[r²SCAN] Rb2HfF4Br2 (space group C2/m): average distance from Rb to its 4 nearest neighbors = 2.898 Å